Simulation summary

r2SCAN+rVV10 predicts that tetragonal Ag2CuPO4 [P4/nmm] has a density of 5.66 g/cm³, an energy above the lowest-energy combination of other phases of 186 meV per atom, an E_coh of 4.33 eV/atom and a density of states at the Fermi level of 0.18 per eV per atom.

r2SCAN+rVV10 gives Zn2Ga2Se5 [Pm] (no spin) an E_form of -0.71 eV/atom.

r2SCAN+rVV10 predicts that trigonal KNaNb2O4 [P-3m1] has an average volume per atom of 11.6 Å³/atom.

r2SCAN+U gives monoclinic BaNi2TiO6 [Cm] a largest atomic magnetic moment of 1.68 μB, a magnetisation μ_0M of 0.03 T and an E(lowest non-FM order) − E(FM) of -57 meV per magnetic atom.